Simulation summary

Calculations on monolayer MoS2 on Ti(11-20) with r2SCAN+rVV10 (remark: the sheet didn't stay whole) yield an energy per unit area to separate the interface into unrelaxed slabs of 5.18 J/m2, a vertical distance between the monolayer and the surface of 1.65 angstrom, a WF of the contact of 3.29 eV and a sheet-induced vacuum level shift of 1.94 eV.

With r2SCAN+rVV10 with HSE06 band edges, we obtain for Pa-3 RuS2(100) on P4mm BaTiO3(100) a valence-band offset (RuS2 minus BaTiO3) of 0.506 eV and a conduction-band offset (RuS2 minus BaTiO3) of -1.03 eV.

Calculations on NiAl(110) on top of Rb2Te(110), lattice match 2 with r2SCAN+rVV10 (remark: this method failed a lab check: work of separation) yield an ideal work of separation of 0.620 J/m2.

With r2SCAN+rVV10, we obtain for Fm-3m YSb(100) on Fm-3m PbS(100) a shortest distance across the interface of 2.77 angstrom and a dipole potential step across the interface of 0.603 eV.